At the optB88-vdW//rev-vdW-DF2 level, Br abstraction from adsorbed Al(CH3CH(CH2)CH3)3Br, yielding Al(CH3CH(CH2)CH3)3* + Br*, on the Al-terminated (110) surface of D023 ZrAl3 (remark: the same calculation in rev-vdW-DF2 missed its lab check; no saddle was found on the path; a reactant or product has no intact minimum) shows a proposed-path barrier height above the adsorbed initial state of 0.20 eV. According to RPBE//rev-vdW-DF2, the reaction Al(CH3)2Cl* → Al(CH3)Cl* + CH3* on Al-terminated γ-TiAl(110) precovered with 3.7 CH3CH(CH3)O per nm² (1.37 nm² cell) (remark: an adsorbed state may be short-lived; the layer rearranges into a higher form than its reference, and a lower one may exist; the search may have missed a lower arrangement of the layer; no saddle, as the path falls straight to the products; the reactant is unbound in this method, so this means little) has a proposed-path barrier height above the adsorbed initial state of 1.29 eV. According to optB88-vdW//rev-vdW-DF2, the reaction AlH3Cl* → AlH2Cl* + H* on Mo(110) (remark: the same calculation in rev-vdW-DF2 missed its lab check; a bond is so stretched that an adsorbate may be little more than its pieces; the path may not begin at the reactant's pose; no saddle was found on the path) has a proposed-path barrier height above the adsorbed initial state of 0.03 eV. According to RPBE//rev-vdW-DF2, the reaction Rh(CH2CHCH2)(CO)2* → Rh(CH2CHCH2)(CO)* + CO* on Rh(111) precovered with 2.0 CH2CHCH2 per nm² (1.01 nm² cell) (remark: no saddle, as the path falls straight to the products; the top lies below the separated reactants or products) has a proposed-path barrier height above the adsorbed initial state of -0.01 eV and a barrier along the proposed path, relative to the gas-phase reactant of -1.23 eV. According to optB88-vdW//rev-vdW-DF2, Al(CH3)2Cl* → Al(CH3)2* + Cl* on an IrAl(110) slab (Al/Ir-terminated) with a preadsorbed Cl coverage of 7.8 nm⁻² (cell cross-section 1.02 nm^2) (remark: the same calculation in rev-vdW-DF2 missed its lab check on clean surfaces' barriers; the surface itself rearranges; the layer rearranges into a higher form than its reference, and a lower one may exist; an adsorbed state may be short-lived; it may split as it lands; no saddle was found on the path; the reactant is unbound in this method, so this means little) has a proposed-path barrier height above the adsorbed initial state of 1.12 eV. At the RPBE//rev-vdW-DF2 level, the reaction Al(CH3)2(Cp)* → Al(CH3)2* + (Cp)* on Al-terminated NiAl(100) (remark: an adsorbate's ring lies on the surface, and has nearly left its metal; no saddle was found on the path) shows a proposed-path barrier height above the adsorbed initial state of 0.05 eV. At the optB88-vdW//rev-vdW-DF2 level, SiH2Cl2* dissociating into SiHCl2* and H* on Ru/Si-terminated RuSi (CsCl type) (110) precovered with 16.5 Ru per square nanometre (cell cross-section 0.97 nm^2) (remark: the same calculation in rev-vdW-DF2 missed its lab check on clean surfaces' barriers; the program warned about an electronic state; an adsorbed state may be short-lived; it may split as it lands; the surface itself rearranges; no saddle was found on the path; further bonds break past the saddle) shows a proposed-path barrier height above the adsorbed initial state of 0.09 eV. According to rev-vdW-DF2, the elementary step SiH2I2* → SiHI2* + H* on the Si termination of TaSi2(10-12) at 7.9 nm⁻² Br precoverage (cell cross-section 1.53 nm^2) (remark: this method missed its lab check on clean surfaces' barriers; the surface itself rearranges; an adsorbed state may be short-lived; it may split as it lands; the layer has a lower arrangement that the search missed; the layer rearranges into a higher form than its reference, and a lower one may exist; may include a further rebuilding of the surface; the barrier may be far too high, as the top wasn't joined to the reactant; no saddle, as the path falls straight to the products) has a proposed-path barrier height above the adsorbed initial state of 2.07 eV. According to r2SCAN+rVV10//rev-vdW-DF2, the reaction Co(acac)3* → Co(acac)2* + acac* on Co(0001) (acac: acetylacetonate) (remark: the same calculation in rev-vdW-DF2 missed its lab check; its magnetic state may differ from rev-vdW-DF2's; close to its periodic image, so may depend on the cell's size; it probably has a faster way to split; no saddle, and the path may rise further) has a proposed-path barrier height above the adsorbed initial state of 0.40 eV and a barrier along the proposed path, relative to the gas-phase reactant of -3.02 eV. At the r2SCAN+rVV10//rev-vdW-DF2 level, the Ni(CO)3* fragmentation step giving Ni(CO)2* + CO* on an Ni(111) slab (remark: the same calculation in rev-vdW-DF2 missed its lab check; no saddle was found on the path; the top lies below the separated reactants or products) shows a proposed-path barrier height above the adsorbed initial state of 0.00 eV. At the RPBE//rev-vdW-DF2 level, the reaction SiClI* → SiI* + Cl* on Si/Ti-terminated C54-TiSi2(131) (axes a < b < c) (remark: no saddle was found on the path) shows a proposed-path barrier height above the adsorbed initial state of 0.00 eV. At the RPBE//rev-vdW-DF2 level, the elementary step *HI → *H + *I on the Si-terminated (111) surface of CoSi2 (remark: probably too high; no saddle, as the path falls straight to the products) shows a proposed-path barrier height above the adsorbed initial state of 0.18 eV and a barrier along the proposed path, relative to the gas-phase reactant of 0.24 eV. At the RPBE//rev-vdW-DF2 level, the reaction MoO2Cl2* → MoOCl2* + O* on Si-terminated Mo3Si(110) precovered with 7.4 CH3 per nm² (1.35 nm² cell) (remark: the surface itself rearranges; the layer rearranges into a higher form than its reference, and a lower one may exist; the layer has a lower arrangement that the search missed; the barrier may be far too high, as the path may not begin at the reactant's lowest pose; the barrier may be far too high, as the top wasn't joined to the reactant; no saddle, as the path falls straight to the products; the reactant is unbound in this method, so this means little) shows a proposed-path barrier height above the adsorbed initial state of 0.71 eV. According to rev-vdW-DF2, the reaction CoCp(CO)2* → CoCp(CO)* + CO* on Co/Si-terminated CoSi(100) precovered with 2.6 N(CH3)2 per nm² (cell cross-section 1.56 nm^2) (remark: this method missed its lab check on clean surfaces' barriers; an adsorbed state may be short-lived; no saddle, as the path falls straight to the products) has a proposed-path barrier height above the adsorbed initial state of 0.21 eV. According to RPBE//rev-vdW-DF2, the reaction Al(C2H5)2(dmap)* → Al(C2H5)2* + dmap* on Al-terminated θ-CuAl2(001) (dmap: 1-dimethylamino-2-propoxide) (remark: no saddle, and the path may rise further) has a proposed-path barrier height above the adsorbed initial state of 0.46 eV and a barrier along the proposed path, relative to the gas-phase reactant of 0.32 eV. According to optB88-vdW//rev-vdW-DF2, the surface reaction Ru(CH2CHCHCH2)(CO)3(ads) → Ru(CO)3(ads) + CH2CHCHCH2(ads) on NH-covered Ru(0001) (7.5 NH per nm²) (cell cross-section 1.59 nm^2) (remark: the same calculation in rev-vdW-DF2 missed its lab check on clean surfaces' barriers; a ligand is bound by another atom than usual; the layer has a lower arrangement that the search missed; no saddle, and the path may rise further) has a proposed-path barrier height above the adsorbed initial state of 0.99 eV.